Relaxed structures from a DFT study of these cases:
- C on Ga's site with added H near the interface of SiO2 on the polar faces of GaN
- C on Ga's site near the interface of SiO2 on the polar faces of GaN

They can include metastable forms and reference structures, such as a clean host or a free molecule. Learned potentials proposed many of the starting structures, and made any amorphous part.

A periodic cell (CGa78H7N75O73Si33, charge +1, net moment 1 μB), relaxed in r2SCAN:
267
Lattice="11.4786 0 0 -0.4415 11.4701 0 0.483 -0.349 25.1699" pbc="T T T"
N 2.288 8.852 0.422
N 8.45 7.202 0.501
N 4.583 11.119 0.592
N 9.37 4.183 0.691
N 6.238 4.882 0.737
N 3.208 5.735 0.706
N 0.102 6.482 0.697
N 5.4 8.011 0.683
N 1.872 0.466 0.834
N 0.994 3.471 0.836
N 10.696 9.565 0.81
N 7.714 10.357 0.837
N 10.303 1.193 0.892
N 7.187 1.931 0.884
N 4.096 2.73 0.95
Ga 8.004 5.431 1.244
Ga 1.861 7.065 1.234
Ga 10.245 7.737 1.231
Ga 4.054 9.355 1.175
Ga 3.701 0.89 1.318
Ga 11.109 4.743 1.345
Ga 4.982 6.194 1.343
Ga 7.197 8.552 1.291
Ga 1.012 10.097 1.292
Ga 6.749 0.119 1.357
Ga 8.967 2.433 1.423
Ga 2.745 3.996 1.417
Ga 0.55 1.708 1.486
Ga 5.865 3.184 1.506
Ga 9.449 10.896 1.475
N 8.046 5.496 3.242
N 1.876 7.048 3.229
N 10.237 7.782 3.228
N 4.069 9.328 3.211
N 6.739 0.13 3.327
N 3.657 0.9 3.311
N 11.131 4.726 3.311
N 4.968 6.257 3.31
N 7.177 8.542 3.273
N 1 10.079 3.262
N 0.567 1.682 3.411
N 8.937 2.44 3.382
N 5.849 3.191 3.425
N 2.748 3.977 3.355
N 9.407 10.851 3.404
Ga 5.394 8.058 3.783
Ga 3.182 5.768 3.916
Ga 0.098 6.524 3.889
Ga 8.503 7.254 3.905
Ga 2.311 8.817 3.891
Ga 10.726 9.545 3.933
Ga 7.626 10.336 3.938
Ga 4.529 11.105 3.919
Ga 1.894 0.382 3.951
Ga 10.275 1.175 4.016
Ga 7.177 1.908 3.999
Ga 4.064 2.683 3.989
Ga 0.982 3.475 3.988
Ga 9.363 4.24 3.953
Ga 6.31 4.989 3.951
N 1.88 0.379 5.911
N 7.158 1.917 5.94
N 4.061 2.698 5.948
N 0.979 3.46 5.925
N 9.352 4.247 5.908
N 6.3 4.987 5.906
N 3.19 5.753 5.871
N 0.108 6.521 5.869
N 8.507 7.263 5.876
N 5.408 8.049 5.898
N 2.301 8.824 5.86
N 10.725 9.556 5.894
N 7.627 10.345 5.904
N 4.531 11.12 5.892
N 10.272 1.165 5.968
Ga 8.925 2.454 6.54
Ga 11.13 4.728 6.53
Ga 4.938 6.166 6.509
Ga 1.878 7.032 6.498
Ga 10.265 7.788 6.541
Ga 7.284 8.577 6.506
Ga 4.001 9.399 6.486
Ga 9.408 10.829 6.549
Ga 6.741 0.139 6.567
Ga 3.628 0.907 6.558
Ga 0.58 1.671 6.57
Ga 5.844 3.207 6.561
Ga 2.724 3.983 6.561
Ga 8.041 5.504 6.596
Ga 0.982 10.088 6.575
H 5.402 8.073 6.939
N 1.896 7.037 8.417
N 6.749 0.154 8.514
N 3.667 0.837 8.507
N 0.602 1.654 8.525
N 8.903 2.452 8.463
N 5.818 3.312 8.507
N 2.749 4.048 8.5
N 11.126 4.71 8.469
N 5.053 6.626 8.496
N 10.163 7.801 8.493
N 6.833 8.465 8.495
N 4.348 9.087 8.48
N 1.052 10.054 8.546
N 9.374 10.757 8.496
N 8.006 5.515 8.551
C 5.412 8.056 8.692
Ga 10.24 1.151 9.023
Ga 0.107 6.522 9.006
Ga 7.141 1.982 9.146
Ga 4.049 2.717 9.076
Ga 9.357 4.22 9.14
Ga 1.91 0.376 9.243
Ga 0.975 3.465 9.2
Ga 3.227 5.848 9.208
Ga 8.386 7.283 9.239
Ga 2.386 8.741 9.159
Ga 10.738 9.523 9.224
Ga 7.582 10.309 9.197
Ga 4.585 11.058 9.159
Ga 6.244 5.092 9.286
N 10.215 1.165 10.891
N 3.974 2.742 10.949
N 0.216 6.525 10.861
N 7.11 1.949 11.082
N 9.344 4.208 11.067
N 3.249 5.77 11.108
N 2.404 8.793 11.068
N 7.716 10.332 11.114
N 4.532 11.11 11.105
N 0.89 3.424 11.208
N 8.481 7.277 11.185
N 10.791 9.48 11.244
N 1.923 0.396 11.28
N 6.195 4.967 11.264
Ga 11.097 4.844 11.613
N 5.481 8.044 11.645
Ga 4.176 9.277 11.572
Ga 6.79 0.141 11.712
Ga 3.753 1.024 11.743
Ga 0.417 1.555 11.714
Ga 8.912 2.414 11.669
Ga 5.705 3.121 11.737
Ga 10.331 7.589 11.678
Ga 9.517 10.886 11.692
Ga 2.716 4.001 11.796
Ga 8.002 5.451 11.787
Ga 1.901 7.002 11.78
Ga 1.112 10.015 11.906
Ga 7.238 8.605 12.001
Ga 4.918 6.288 12.081
O 10.618 6.056 13.05
O 10.946 0.328 13.185
O 4.885 2.035 13.201
H 2.712 3.964 13.32
H 1.682 6.924 13.286
O 8.966 2.034 13.433
O 6.694 -0.167 13.452
O 8.184 5.309 13.569
O 1.506 9.742 13.641
O 7.632 9.02 13.739
O 4.768 6.152 13.901
Si 9.839 0.971 14.272
Si 9.606 5.59 14.257
Si 7.137 10.393 14.447
Si 4.971 2.427 14.812
O 8.504 11.218 14.84
O 6.1 3.607 14.868
O 3.21 8.056 14.874
Si 2.416 9.465 14.934
O 10.16 4.268 14.974
O 3.564 10.625 14.957
Si 3.92 6.631 15.183
O 3.528 2.952 15.313
O 9.628 6.839 15.282
O 2.747 5.517 15.443
O 10.625 1.709 15.466
O 5.423 1.193 15.737
O 0.994 3.506 15.722
O 6.122 10.242 15.718
Si 10.907 3.228 15.959
Si 2.501 4.015 15.981
O 7.378 5.838 16.032
Si 4.749 11.071 15.978
Si 6.79 4.308 16.163
O 1.546 9.525 16.284
Si 8.524 6.942 16.449
O 4.777 6.795 16.59
O 7.916 3.295 16.719
O 8.186 8.516 16.677
O 10.509 9.855 16.857
O 5.624 4.436 17.288
O 10.357 3.358 17.492
Si 0.508 9.57 17.496
Si 9.032 9.64 17.499
O 4.239 10.802 17.489
O 2.669 4.021 17.567
O 8.124 10.964 17.698
Si 5.276 5.917 17.88
O 9.124 6.455 17.872
Si 8.827 3.197 18.066
O 0.533 8.149 18.297
O 0.931 10.773 18.519
O 6.611 6.41 18.706
O 8.585 1.81 18.842
Si 2.757 4.833 18.944
Si 4.885 -0.179 19.019
Si 8.019 0.308 19.004
O 4.078 5.778 18.951
O 9.386 9.176 19.019
O 8.365 4.351 19.117
Si 8.147 5.959 19.071
O 6.428 0.268 19.153
O 1.466 5.781 19.182
O 3.999 1.158 19.286
Si 1.006 7.279 19.581
Si 1.201 -0.158 20.046
O 2.885 3.653 20.019
O 4.032 10.042 20.001
O 2.286 8.021 20.236
O 1.646 1.38 20.28
Si 3.12 2.087 20.294
Si 9.44 10.092 20.361
O 8.153 11.063 20.353
O 8.613 6.618 20.465
O 10.701 11.093 20.472
O 11.254 7.118 20.651
Si 2.875 9.362 20.922
O 1.678 10.441 21.049
Si 9.792 7.359 21.29
O 9.503 8.944 21.488
O 3.948 2.175 21.681
O 5.359 0.029 22.312
O 3.248 8.93 22.46
Si 4.834 1.46 22.796
O 9.681 6.746 22.823
O 5.732 8.949 23.405
O 4.913 4.453 23.502
O 11.064 4.563 23.531
O 1.113 7.64 23.495
O 6.046 2.221 23.576
O 9.755 2.213 23.615
O 8.36 4.415 23.63
O 2.317 5.033 23.552
O 6.974 6.55 23.645
O 1.118 1.194 23.718
O 7.787 -0.252 23.804
O 4.275 6.897 23.791
O 8.314 8.624 23.83
Si 2.276 8.699 23.75
O 9.915 10.642 23.821
Ga 5.603 10.691 23.753
O 3.708 0.999 23.948
Ga 6.601 3.99 23.942
Ga 0.747 5.89 23.893
Si 8.532 7.037 23.92
O 1.617 10.191 23.865
Si 9.785 3.754 24.032
Ga 10.852 0.888 24.078
Si 3.768 5.371 24.071
Si 5.734 7.544 24.07
Si 2.303 0.271 24.238
Si 8.446 10.161 24.228
H 7.643 1.554 25.027
H 1.484 3.068 24.981
H 11.123 9.338 24.963
H 4.663 2.41 25.104

A periodic cell (CGa78H7N75O73Si33, charge +1, net moment 1 μB), relaxed in r2SCAN:
267
Lattice="11.4786 0 0 -0.4415 11.4701 0 0.483 -0.349 25.1699" pbc="T T T"
N 2.304 8.852 0.414
N 8.467 7.206 0.492
N 4.603 11.122 0.586
N 9.388 4.184 0.69
N 6.256 4.884 0.728
N 3.223 5.737 0.697
N 0.123 6.485 0.693
N 5.415 8.015 0.661
N 1.894 0.467 0.839
N 1.019 3.471 0.837
N 10.714 9.572 0.809
N 7.73 10.368 0.827
N 10.322 1.192 0.894
N 7.2 1.933 0.884
N 4.116 2.731 0.958
Ga 8.02 5.437 1.238
Ga 1.884 7.067 1.235
Ga 10.263 7.742 1.22
Ga 4.072 9.356 1.175
Ga 3.725 0.891 1.326
Ga 11.132 4.745 1.332
Ga 5 6.203 1.332
Ga 7.206 8.561 1.278
Ga 1.033 10.096 1.295
Ga 6.764 0.121 1.364
Ga 8.981 2.43 1.414
Ga 2.769 4.003 1.422
Ga 0.569 1.708 1.486
Ga 5.885 3.193 1.509
Ga 9.461 10.895 1.478
N 8.066 5.503 3.241
N 1.899 7.05 3.233
N 10.26 7.787 3.217
N 7.192 8.554 3.235
N 4.084 9.332 3.182
N 6.753 0.136 3.336
N 3.679 0.903 3.322
N 11.16 4.728 3.298
N 4.984 6.256 3.278
N 1.021 10.079 3.266
N 0.583 1.683 3.414
N 8.95 2.434 3.376
N 5.869 3.202 3.431
N 2.773 3.982 3.364
N 9.419 10.85 3.409
Ga 5.411 8.059 3.831
Ga 1.914 0.383 3.948
Ga 9.392 4.235 3.913
Ga 6.316 5.009 3.943
Ga 3.217 5.778 3.922
Ga 0.118 6.529 3.876
Ga 8.511 7.285 3.873
Ga 2.347 8.822 3.894
Ga 10.746 9.547 3.928
Ga 7.633 10.326 3.943
Ga 4.543 11.088 3.928
Ga 10.289 1.172 4.012
Ga 7.188 1.915 4.003
Ga 4.088 2.685 3.994
Ga 1.007 3.477 3.981
N 8.501 7.321 5.846
N 5.417 8.057 5.785
N 1.899 0.383 5.911
N 1.013 3.46 5.922
N 9.4 4.234 5.868
N 6.321 5.034 5.917
N 3.237 5.771 5.89
N 0.114 6.53 5.865
N 2.351 8.829 5.87
N 10.749 9.563 5.893
N 7.62 10.332 5.916
N 4.547 11.091 5.906
N 10.281 1.16 5.971
N 7.159 1.946 5.958
N 4.089 2.699 5.965
Ga 8.115 5.541 6.435
Ga 3.656 0.885 6.545
Ga 8.94 2.456 6.523
Ga 2.76 4.001 6.548
Ga 11.166 4.73 6.505
Ga 4.997 6.32 6.501
Ga 1.895 7.043 6.471
Ga 10.255 7.805 6.52
Ga 7.138 8.55 6.491
Ga 4.128 9.296 6.486
Ga 9.403 10.811 6.533
Ga 6.747 0.148 6.556
Ga 0.596 1.668 6.557
Ga 5.854 3.264 6.561
Ga 1.021 10.08 6.558
H 7.371 4.875 8.438
N 8.179 5.5 8.422
N 1.871 7.054 8.405
N 6.75 0.177 8.518
N 3.67 0.832 8.506
N 0.603 1.647 8.521
N 8.908 2.453 8.458
N 2.758 4.038 8.502
N 11.178 4.703 8.454
N 5.043 6.653 8.514
N 10.132 7.786 8.486
N 6.818 8.458 8.503
N 4.357 9.084 8.492
N 1.048 10.048 8.541
N 9.373 10.75 8.49
N 5.819 3.388 8.551
C 5.406 8.069 8.768
Ga 10.241 1.133 9.009
Ga 0.089 6.529 8.99
Ga 4.036 2.686 9.076
Ga 9.458 4.178 9.131
Ga 2.398 8.753 9.139
Ga 4.589 11.044 9.143
Ga 1.905 0.364 9.228
Ga 7.144 2.001 9.16
Ga 0.994 3.446 9.193
Ga 3.132 5.852 9.194
Ga 8.34 7.301 9.215
Ga 10.731 9.513 9.205
Ga 7.578 10.308 9.177
Ga 5.78 5.115 9.53
N 10.207 1.156 10.882
N 0.209 6.516 10.85
N 3.976 2.727 10.957
N 7.105 1.948 11.097
N 9.342 4.202 11.051
N 3.257 5.756 11.103
N 2.398 8.783 11.057
N 7.707 10.316 11.101
N 4.528 11.098 11.099
N 0.887 3.413 11.211
N 8.455 7.256 11.162
N 10.778 9.466 11.235
N 1.912 0.381 11.272
N 6.149 4.955 11.385
Ga 11.098 4.838 11.615
Ga 4.165 9.272 11.572
Ga 6.786 0.124 11.701
Ga 3.736 0.997 11.729
Ga 0.408 1.54 11.711
Ga 8.913 2.404 11.667
Ga 10.313 7.58 11.657
N 5.46 8.033 11.718
Ga 9.506 10.874 11.682
Ga 5.694 3.07 11.806
Ga 2.711 3.985 11.8
Ga 8.002 5.44 11.778
Ga 1.89 7.001 11.766
Ga 1.101 10 11.895
Ga 7.227 8.599 12.003
Ga 4.876 6.307 12.195
O 10.605 6.053 13.041
O 10.936 0.318 13.179
O 4.862 2.015 13.225
H 2.729 3.978 13.326
H 1.707 6.893 13.276
O 6.694 -0.169 13.445
O 8.97 2.039 13.432
O 8.182 5.285 13.559
O 1.503 9.727 13.629
O 7.642 9.022 13.733
O 4.74 6.138 13.993
Si 9.834 0.966 14.27
Si 9.599 5.581 14.255
Si 7.132 10.391 14.444
Si 4.954 2.419 14.834
O 8.493 11.221 14.842
O 6.085 3.599 14.871
O 3.168 8.05 14.917
Si 2.394 9.472 14.939
O 3.556 10.618 14.949
O 10.165 4.265 14.972
O 3.514 2.954 15.326
Si 3.875 6.635 15.258
O 9.605 6.832 15.276
O 10.619 1.703 15.465
O 2.708 5.515 15.503
O 0.985 3.49 15.748
O 6.109 10.233 15.707
O 5.411 1.184 15.752
Si 10.895 3.219 15.967
Si 2.486 4.001 16.018
O 7.344 5.849 16.019
Si 4.737 11.059 15.98
Si 6.768 4.316 16.164
O 1.515 9.565 16.277
Si 8.5 6.939 16.444
O 7.901 3.312 16.72
O 4.733 6.809 16.657
O 8.168 8.512 16.673
O 10.484 9.859 16.857
O 5.601 4.44 17.286
O 10.338 3.35 17.495
Si 0.484 9.583 17.497
Si 9.009 9.638 17.5
O 4.222 10.789 17.487
O 2.673 3.984 17.6
O 8.093 10.957 17.695
Si 5.256 5.905 17.92
O 9.1 6.441 17.862
Si 8.809 3.195 18.069
O 0.528 8.155 18.285
O 0.903 10.783 18.523
O 6.599 6.396 18.726
O 8.561 1.804 18.833
Si 4.857 -0.175 19.016
Si 7.991 0.303 19.002
Si 2.736 4.813 18.972
O 4.071 5.738 18.999
O 9.366 9.174 19.017
O 6.399 0.276 19.146
O 8.356 4.344 19.127
Si 8.139 5.952 19.079
O 1.45 5.778 19.16
O 3.968 1.163 19.272
Si 1.002 7.279 19.567
O 4.004 10.053 20.001
Si 1.176 -0.172 20.059
O 2.829 3.64 20.056
O 2.295 8.003 20.214
O 1.639 1.355 20.319
Si 3.105 2.076 20.311
O 8.123 11.055 20.348
Si 9.415 10.091 20.361
O 8.617 6.616 20.462
O 10.67 11.1 20.469
O 11.253 7.128 20.639
Si 2.86 9.346 20.919
O 1.636 10.394 21.046
Si 9.794 7.36 21.288
O 9.492 8.943 21.483
O 3.969 2.168 21.672
O 5.365 0.025 22.315
O 3.247 8.916 22.448
Si 4.852 1.46 22.797
O 9.693 6.748 22.817
O 5.742 8.95 23.382
O 4.926 4.447 23.498
O 11.079 4.569 23.53
O 2.332 5.039 23.538
O 1.115 7.648 23.494
O 6.069 2.221 23.568
O 9.777 2.214 23.614
O 8.377 4.412 23.622
O 6.99 6.553 23.631
O 1.138 1.197 23.724
O 7.806 -0.249 23.785
O 4.291 6.895 23.776
O 8.329 8.629 23.828
Si 2.287 8.7 23.752
O 9.934 10.644 23.812
Ga 5.622 10.69 23.753
Ga 6.617 3.991 23.939
Ga 0.765 5.895 23.892
Si 8.545 7.041 23.917
O 1.646 10.2 23.862
O 3.724 1.017 23.952
Si 9.802 3.756 24.029
Ga 10.872 0.887 24.08
Si 3.783 5.371 24.063
Si 5.748 7.548 24.055
Si 2.325 0.277 24.244
Si 8.463 10.168 24.222
H 7.648 1.554 25.027
H 1.516 3.063 24.982
H 11.14 9.351 24.962
H 4.68 2.41 25.112

A periodic cell (CGa78H7N75O73Si33, charge +1, net moment 1 μB), relaxed in r2SCAN:
267
Lattice="11.4786 0 0 -0.4415 11.4701 0 0.483 -0.349 25.1699" pbc="T T T"
N 2.284 8.85 0.426
N 8.449 7.202 0.498
N 4.583 11.116 0.59
N 9.367 4.183 0.701
N 6.233 4.88 0.734
N 3.201 5.736 0.708
N 0.1 6.481 0.712
N 5.397 8.011 0.672
N 1.871 0.461 0.847
N 10.694 9.563 0.826
N 7.712 10.36 0.831
N 10.302 1.19 0.905
N 7.181 1.929 0.892
N 0.993 3.472 0.855
N 4.091 2.73 0.963
Ga 7.996 5.434 1.245
Ga 1.861 7.065 1.249
Ga 10.237 7.736 1.241
Ga 4.053 9.351 1.184
Ga 3.704 0.886 1.327
Ga 4.979 6.199 1.344
Ga 7.189 8.553 1.288
Ga 1.014 10.091 1.308
Ga 6.745 0.114 1.364
Ga 8.962 2.43 1.427
Ga 2.746 4.002 1.433
Ga 11.105 4.743 1.357
Ga 0.549 1.704 1.497
Ga 5.862 3.188 1.514
Ga 9.441 10.892 1.484
N 8.035 5.496 3.244
N 10.231 7.778 3.247
N 7.176 8.543 3.245
N 4.059 9.325 3.191
N 6.734 0.123 3.334
N 3.658 0.896 3.322
N 11.126 4.726 3.33
N 4.959 6.25 3.289
N 1.872 7.046 3.25
N 1.002 10.072 3.281
N 0.565 1.68 3.425
N 8.931 2.435 3.388
N 5.846 3.193 3.434
N 2.748 3.981 3.374
N 9.4 10.848 3.415
Ga 5.392 8.055 3.835
Ga 9.345 4.239 3.945
Ga 3.194 5.775 3.936
Ga 0.095 6.526 3.896
Ga 8.477 7.262 3.904
Ga 2.326 8.815 3.913
Ga 10.724 9.546 3.936
Ga 7.616 10.318 3.947
Ga 4.523 11.084 3.928
Ga 1.896 0.378 3.957
Ga 10.27 1.17 4.02
Ga 7.167 1.903 3.998
Ga 4.064 2.679 3.997
Ga 0.984 3.474 3.994
Ga 6.291 5 3.957
N 5.402 8.057 5.785
N 1.881 0.375 5.921
N 7.141 1.921 5.943
N 0.987 3.463 5.938
N 9.332 4.241 5.905
N 6.272 5.014 5.919
N 3.203 5.777 5.905
N 0.084 6.524 5.91
N 8.457 7.277 5.879
N 2.329 8.811 5.899
N 10.731 9.559 5.903
N 7.612 10.322 5.919
N 4.527 11.086 5.905
N 10.268 1.159 5.978
N 4.056 2.69 5.96
Ga 8.91 2.442 6.524
Ga 11.111 4.709 6.492
Ga 4.975 6.321 6.504
Ga 1.861 7.029 6.498
Ga 10.206 7.808 6.5
Ga 7.122 8.545 6.497
Ga 4.118 9.294 6.487
Ga 9.389 10.814 6.544
Ga 6.732 0.132 6.552
Ga 3.64 0.881 6.554
Ga 0.582 1.666 6.566
Ga 5.832 3.232 6.553
Ga 2.744 4.002 6.56
Ga 8.021 5.511 6.577
Ga 1.005 10.075 6.571
N 11.071 4.638 8.443
N 6.752 0.151 8.511
N 3.67 0.833 8.514
N 0.606 1.664 8.531
N 8.882 2.414 8.454
N 5.817 3.31 8.511
N 2.759 4.063 8.511
N 5.096 6.641 8.503
N 2.092 7.088 8.453
N 10.05 7.852 8.47
N 6.814 8.481 8.506
N 4.379 9.103 8.486
N 9.384 10.758 8.502
N 8.014 5.515 8.553
N 1.061 10.049 8.557
C 5.418 8.071 8.77
Ga 10.244 1.144 9.018
Ga 11.063 6.395 9.043
Ga 7.122 1.963 9.141
Ga 4.051 2.707 9.071
Ga 9.287 4.148 9.137
Ga 1.912 0.384 9.24
Ga 0.994 3.469 9.202
Ga 3.379 5.819 9.215
H 1.403 6.866 9.174
Ga 8.266 7.319 9.241
Ga 2.489 8.843 9.161
Ga 10.745 9.536 9.227
Ga 7.585 10.312 9.188
Ga 4.598 11.057 9.154
Ga 6.255 5.083 9.275
N 0.199 6.527 10.779
N 10.22 1.169 10.891
N 3.976 2.745 10.95
N 7.112 1.948 11.083
N 9.345 4.203 11.063
N 3.267 5.774 11.116
N 2.422 8.808 11.073
N 7.722 10.331 11.113
N 4.538 11.112 11.11
N 0.898 3.432 11.21
N 8.475 7.279 11.184
N 1.927 0.401 11.283
N 6.199 4.967 11.265
N 10.799 9.479 11.251
Ga 11.101 4.83 11.61
Ga 4.193 9.29 11.613
Ga 6.795 0.14 11.714
Ga 3.76 1.026 11.743
Ga 0.42 1.555 11.715
Ga 8.911 2.405 11.673
Ga 5.71 3.12 11.737
Ga 1.923 7.018 11.744
Ga 10.324 7.607 11.688
N 5.487 8.05 11.713
Ga 9.517 10.889 11.693
Ga 2.728 4.003 11.803
Ga 8.003 5.451 11.783
Ga 1.121 10.025 11.912
Ga 7.246 8.615 12.022
Ga 4.936 6.286 12.106
O 10.63 6.08 13.012
O 10.947 0.329 13.185
O 4.893 2.034 13.201
H 1.589 6.919 13.227
H 2.709 3.971 13.327
O 8.971 2.04 13.438
O 6.706 -0.178 13.455
O 8.213 5.304 13.561
O 1.507 9.748 13.647
O 7.669 9.028 13.751
O 4.779 6.12 13.92
Si 9.632 5.599 14.242
Si 9.846 0.976 14.276
Si 7.152 10.396 14.459
Si 4.988 2.428 14.811
O 3.212 8.043 14.829
O 6.122 3.605 14.854
O 10.218 4.28 14.937
Si 2.427 9.458 14.931
O 8.511 11.231 14.853
O 3.578 10.612 14.96
Si 3.923 6.628 15.185
O 3.551 2.964 15.314
O 9.651 6.845 15.267
O 2.744 5.522 15.448
O 10.637 1.719 15.461
O 5.433 1.189 15.733
O 1.02 3.493 15.728
O 6.133 10.241 15.724
Si 10.93 3.236 15.951
Si 2.52 4.017 15.99
O 7.39 5.856 16.007
Si 4.759 11.069 15.984
Si 6.804 4.324 16.145
O 1.569 9.498 16.287
Si 8.541 6.951 16.434
O 4.774 6.812 16.591
O 7.936 3.318 16.701
O 8.211 8.525 16.661
O 10.534 9.857 16.855
O 5.636 4.455 17.266
O 10.368 3.38 17.476
Si 0.529 9.562 17.5
Si 9.054 9.645 17.493
O 4.246 10.805 17.493
O 2.691 4.027 17.573
O 8.147 10.97 17.688
Si 5.288 5.929 17.875
O 9.139 6.455 17.853
Si 8.839 3.21 18.052
O 0.543 8.145 18.303
O 0.96 10.769 18.514
O 6.629 6.423 18.687
O 8.595 1.819 18.819
Si 4.9 -0.18 19.027
Si 8.037 0.313 18.994
Si 2.778 4.837 18.953
O 4.1 5.782 18.953
O 9.398 9.177 19.013
O 6.446 0.265 19.141
O 8.375 4.361 19.105
Si 8.163 5.969 19.059
O 1.487 5.784 19.19
O 4.022 1.161 19.296
Si 1.02 7.28 19.591
Si 1.22 -0.155 20.039
O 2.91 3.656 20.023
O 4.049 10.041 20.007
O 2.297 8.03 20.24
O 1.658 1.387 20.262
Si 3.135 2.088 20.3
O 8.174 11.074 20.342
O 8.628 6.629 20.45
Si 9.456 10.095 20.355
O 10.719 11.093 20.455
O 11.265 7.116 20.655
Si 2.889 9.368 20.933
O 1.697 10.455 21.049
Si 9.802 7.361 21.291
O 9.518 8.948 21.482
O 3.944 2.171 21.695
O 5.354 0.026 22.319
O 3.245 8.932 22.471
Si 4.833 1.456 22.81
O 9.678 6.744 22.817
O 5.735 8.946 23.39
O 4.908 4.449 23.507
O 11.06 4.568 23.543
O 1.108 7.64 23.5
O 6.046 2.219 23.584
O 9.759 2.213 23.624
O 8.359 4.409 23.632
O 2.312 5.033 23.552
O 6.974 6.551 23.639
O 1.12 1.197 23.734
O 7.789 -0.253 23.792
O 4.273 6.894 23.786
O 8.322 8.626 23.822
Si 2.272 8.698 23.762
O 9.918 10.644 23.823
Ga 5.604 10.684 23.757
Ga 6.597 3.989 23.949
Ga 0.747 5.891 23.907
Si 8.531 7.039 23.919
O 1.613 10.192 23.871
O 3.707 0.997 23.962
Si 9.783 3.755 24.041
Ga 10.854 0.887 24.091
Si 3.764 5.37 24.074
Si 5.732 7.544 24.065
Si 8.448 10.163 24.226
Si 2.302 0.269 24.252
H 7.634 1.552 25.035
H 1.484 3.07 25.001
H 11.123 9.336 24.979
H 4.654 2.413 25.117
